Computed values

Compound & Space group & System & Theory & Remark & Workfunction [eV] \\
\hline
ScPd$_2$Sn & - & thin film exposing the (10$\bar{1}$0) face, around 12 Å in thickness, indices relative to the ordered structure's axes & PBEsol & - & 3.9 \\
tetragonal Mg$_4$In$_4$Sn(001) surface & I4/mmm & 8.8 Å slab & r²SCAN+SOC & - & 3.9 \\
BaPdIn & C2/m & (010) surface, 7.1 Å film & r²SCAN & - & 2.9 \\
trigonal CaIr$_2$O$_6$(11$\bar{2}$0) surface & P$\bar{3}$1m & 10.5 Å slab & LDA & doubtful & 6.0 \\
Pt2Pd & I4/mmm & (110) surface, 7.8 Å film & PBEsol & - & 5.5 \\
orthorhombic CaAuIn(100) surface & Pnma & 7.3 Å slab & PBEsol & - & 2.8 \\
rhombohedral ZrInSeS(11$\bar{2}$0) surface & R3m & 5.4 Å slab & HSE06 & - & 4.1 \\
tetragonal Zr$_3$Ti$_2$Ag(110) surface & P4/mmm & 4.3 Å slab & mTASK & - & 3.3 \\
Sc5NiAg4 & - & (110) film, about 9 Å thick (on the ordered crystal's own axes), with Cd for the outermost Ag & BEEF-vdW & - & 3.9 \\
trigonal Y$_3$AsS$_2$(10$\bar{1}$0) surface & P$\bar{3}$m1 & 10.2 Å slab & vdW-DF2 & - & 3.2 \\
monoclinic La$_8$PtAu$_2$(110) surface & C2/m & 5.0 Å slab & r²SCAN+D3(BJ) & - & 2.6 \\
CaY3 & P63/mmc & (10-10) surface, 12.6 Å film & HSE06 & - & 3.2 \\